Relaxed structures from a DFT study of gaseous TePh2; name: diphenyltellurium

They can include metastable forms and fragments. An ion may have rearranged or come apart. Learned potentials proposed many of the starting structures.

The neutral form of TePh2 (12 C, 10 H and 1 Te atoms, singlet), relaxed in ωB97X-D3(BJ):
23
pbc="F F F"
Te 2.344 -0.16 -0.413
C 0.135 -0.823 1.592
C -0.743 -1.645 2.299
C -0.738 -3.027 2.087
C 0.139 -3.583 1.155
C 1.007 -2.76 0.431
C 1.011 -1.379 0.65
H 0.137 0.256 1.768
H -1.429 -1.204 3.028
H -1.422 -3.669 2.648
H 0.142 -4.662 0.98
H 1.676 -3.197 -0.315
C -0.349 0.834 -1.469
C -1.296 1.782 -1.857
C -0.998 3.146 -1.783
C 0.247 3.559 -1.308
C 1.191 2.612 -0.9
C 0.898 1.247 -0.984
H -0.582 -0.232 -1.538
H -2.271 1.453 -2.228
H -1.74 3.886 -2.095
H 0.484 4.624 -1.242
H 2.157 2.942 -0.506

The cation of TePh2 (12 C, 10 H and 1 Te atoms, charge +1, doublet), relaxed in ωB97X-D3(BJ):
23
pbc="F F F"
Te 2.097 -0.087 -0.491
C -0.123 -0.977 1.378
C -0.82 -1.916 2.132
C -0.454 -3.266 2.087
C 0.62 -3.689 1.297
C 1.334 -2.762 0.543
C 0.95 -1.409 0.577
H -0.399 0.079 1.425
H -1.651 -1.593 2.765
H -1.009 -3.997 2.682
H 0.902 -4.744 1.271
H 2.175 -3.094 -0.073
C -0.647 1.011 -1.185
C -1.53 2.016 -1.569
C -1.074 3.33 -1.73
C 0.271 3.649 -1.518
C 1.17 2.656 -1.141
C 0.703 1.34 -0.963
H -1 -0.017 -1.076
H -2.58 1.773 -1.753
H -1.776 4.112 -2.03
H 0.62 4.676 -1.65
H 2.222 2.907 -0.979

The anion of TePh2 (12 C, 10 H and 1 Te atoms, charge -1, doublet), relaxed in ωB97X-D3(BJ):
23
pbc="F F F"
Te 1.081 0.496 0.688
C -0.47 -1.635 2.549
C -0.898 -2.882 3.017
C -0.376 -4.058 2.467
C 0.577 -3.968 1.445
C 0.999 -2.715 0.985
C 0.492 -1.527 1.532
H -0.889 -0.719 2.981
H -1.646 -2.94 3.817
H -0.71 -5.037 2.828
H 0.993 -4.882 1.004
H 1.74 -2.654 0.179
C -0.517 2.943 -0.684
C -0.967 3.796 -1.698
C -0.458 3.676 -2.996
C 0.503 2.694 -3.263
C 0.947 1.847 -2.241
C 0.454 1.961 -0.932
H -0.928 3.039 0.329
H -1.723 4.559 -1.477
H -0.809 4.34 -3.794
H 0.909 2.589 -4.276
H 1.695 1.076 -2.461
